First-principles data

Q: What does r²SCAN+rVV10 give for bilayer 3R-MoS₂ with stacking sequence AbA-BcB from bottom to top (biaxial strain ε = +4%, site order: bottom to top, uppercase = anion) (remark: not checked against measurements)?
A: The electron transfer from the bottom layer to the top layer is 2.16 ×10¹² cm⁻².

Q: What does r²SCAN+rVV10 give for bilayer 3R-MoSe₂ with stacking sequence AbA-BcB from bottom to top (compressed along the stacking direction at 0.5 GPa, stacking written bottom first, anions in caps) (remark: not checked against measurements)?
A: The electron transfer from the bottom layer to the top layer is 1.71 ×10¹² cm⁻².

Q: What does r²SCAN+rVV10 give for bilayer 3R-WSe₂ with stacking sequence AbA-BcB from bottom to top (compressed along the stacking direction at 0.5 GPa, stacking written bottom first, anions in caps) (remark: not checked against measurements)?
A: The electron transfer from the bottom layer to the top layer is 1.63 ×10¹² cm⁻².